formula, symmetry, theory, remark, result
Y8Ge5Bi, I-4, DFT (r2SCAN), -, volume 25.5 Å³ per atom
ZnMn4Mo, F-43m, DFT (r2SCAN), -, permittivity at 633 nm (ε1) -1.8; permittivity at 633 nm (ε2) 38
Nb2UO6, C2/m, r2SCAN+U shifted to the HSE06 gap, -, refractive index at 589 nm (at 15° from c) 2.70; refractive index at 589 nm (at 13° from a) 3.27; refractive index at 589 nm (along b) 3.71
TlSr2LaS4, P2/m, r2SCAN+rVV10, -, energy above hull 74 meV/atom; cohesive energy 4.90 eV/atom; density 4.85 g/cm³; formation energy with spin-orbit coupling -2.033 eV/atom
In2Pt8P, P4/mmm, DFT (r2SCAN), -, volume 15.9 Å³ per atom
Pt3PdCs2O6, R-3m, DFT (r2SCAN), -, nearest neighbours (Pt–O) 2.04 Å; nearest neighbours (Pd–O) 2.06 Å; nearest neighbours (Cs–O) 3.11 Å
PmTlGeS4, P21/m, r2SCAN+rVV10 shifted to the HSE06 gap, 4f levels left out, onset of direct absorption at 1 per μm 3.34 eV; calculated onset above band gap 0.50 eV; onset of direct absorption at 10 per μm 3.92 eV; direct absorption at 589 nm 0.00 per μm; efficiency of an ideal solar cell 0.5 μm thick by direct absorption 2.4 %
Hf3Pt4Bi2Sb2, I-42m, DFT (r2SCAN), -, distance to the next valence band 0.29 eV
GaTaRh2, I4/mmm, DFT (r2SCAN), -, permittivity at 633 nm (ε1) 16; permittivity at 633 nm (ε2) 21
VCoAs, P-62m, DFT (r2SCAN), -, "electrons per atom (filled shells, As 4p) 3.8; band centre from the Fermi level (filled shells, As 4p) -5.12 eV"
CoFe2Si, P4mm, DFT (r2SCAN), -, permittivity at 633 nm (ε1) 3.0; permittivity at 633 nm (ε2) 28
Cu2O5As, Pnnm, DFT (r2SCAN), -, largest spin moment within a sphere 0.70 μB; mean spin splitting in the top 1 eV of filled states 0.016 eV; mean spin splitting in the bottom 1 eV of empty states 0.011 eV; largest spin polarisation of a current 12 %; best other order less best altermagnet 3.4 meV per magnetic atom
In5I5Cl, C2/m, r2SCAN+rVV10, -, volume 38.5 Å³ per atom
Hf2Ti3Bi2, C2/m, DFT (r2SCAN), "metallic, and in good metals electrons carry most of the heat", bulk over shear modulus 1.95; longitudinal sound speed 3.99 km/s; transverse sound speed 2.20 km/s; mean sound speed 2.45 km/s; Debye temperature 263 K; minimum lattice thermal conductivity 0.61 W/(m K)
Heusler SnMnPd2, -, DFT (r2SCAN), -, bulk modulus 141 GPa
Cr2Cs3Br9, P63/mmc, r2SCAN+U+rVV10, -, gap slope with pressure -50.2 meV/GPa; calculated gap slope with log volume 0.77 eV; calculated least direct gap slope with log volume 0.72 eV; log moment slope with log volume 0.07; hydrostatic bulk modulus 15.3 GPa